First-principles data

Al2NbO8Ta [I-4m2] was studied in DFT (LDA), where its mean atomic volume equals 10.4 Å3/atom.
In2N5Sc3 [I4/mmm] (-2% isotropic strain within the (001) plane) was studied in DFT-PBEsol, where its mean atomic volume equals 11.5 Å3/atom.